Simulation summary

With ωB97M-V//r2SCAN+rVV10, we obtain for the ligand transfer O* + SOBr2 → O-SOBr* + Br*, which hands Br to a top Si atom (originally bonded to 4 O) on amorphous SiO2 with a free OH coverage of 1.4 per nm² (simulation cell with a 1.45 nm² cross-section parallel to the surface) (remark: not checked against measurements; one patch of a glass that a learned potential made; the site is in a strained three-membered ring; the surface is metastable, as it has a lower form) a reactant adsorption energy before reaction (negative means binding) of -0.94 eV and a ΔE_rxn (separated reactants → product) of -1.22 eV.